Calculated properties

Compound & Symmetry & Case & Functional & Remark & top zone-centre optical mode [cm⁻¹] \\
\hline
B2 NbRu & - & - & SevenNet-0 (machine-learned potential) & without LO-TO splitting & 39 \\
zinc silicon nitride & R3m & (0001) plane strained biaxially by -0.8% & PET-MAD-S 1.6 (machine-learned potential) & without LO-TO splitting & 1021 \\